Simulation summary

crystal  space group  system  theory  remark  electron affinity [eV]
Ag₂MgSiS₄  I4̄  (112) surface plane, S-terminated, with 2 S beneath, from the bulk band edges  DFT-HSE06  -  4.09
Ba₂SrO₃  Fddd  (010) surface plane, Ba₂SrO₃-terminated, with Ba₂SrO₃ beneath, from the bulk band edges  DFT-HSE06  -  0.41
La₃Si₆N₁₁  P4bm  (110) surface plane, terminated by half a layer of La, with 2 N beneath, from the bulk band edges  DFT-HSE06  -  -0.44
monoclinic MnC₂O₄·2H₂O  -  (201̄) surface plane, terminated by 2 H, with O and MnC₂O₄ beneath, from the bulk band edges  r²SCAN+U+rVV10  -  2.04
Na2Cu2Si4O11  P-1  (01-1) surface, ending in Cu over NaO, from the bulk band edges  DFT-HSE06  -  2.64
gallium(II) oxide (GaO)  P4₁2₁2  (100) surface plane, GaO-terminated, with Ga beneath, from the bulk band edges  DFT-r2SCAN  -  2.80
WMoSe₄  P3̄m1  (0001) surface plane, Se-terminated, with W, Se, Se and Mo beneath, from the bulk band edges  DFT-HSE06  -  3.86
wurtzite-derived cadmium germanium nitride  -  (110) surface plane, CdN-terminated, with Cd beneath, from the bulk band edges  DFT-r2SCAN  -  3.99
Sr₂ZnHfS₅  Cmc2₁  (100) surface plane, Sr₂ZnHfS₅-terminated, with Sr₂ZnHfS₅ beneath, from the bulk band edges  DFT-HSE06  -  3.70
C-type thulia  -  (111) surface plane, terminated by 3 O, with 3 O and 3 O beneath, from the bulk band edges  DFT-HSE06  4f levels left out  1.45
melilite-type distrontium magnesium disilicate  -  (001) surface plane, terminated by 2 Sr, with 2 O beneath, from the bulk band edges  DFT-r2SCAN  -  -1.80
BiAsTe3  P21/m  (10-2) surface, ending in Te over BiTe, As and Te, from the bulk band edges  r²SCAN+rVV10  -  4.57